PBEsol gives high-Σ asymmetric grain boundary in fcc Ir (Σ75, 52.2°, planes (3 -4 0)/(2 -11 10)) with interstitial C (site ranked 2 of 160 from the most stable by a learned potential, 0.9 solute atoms per nm²) (remark: not checked against measurements) a segregation energy relative to the most stable bulk Ir site (negative = bound) of -1.68 eV.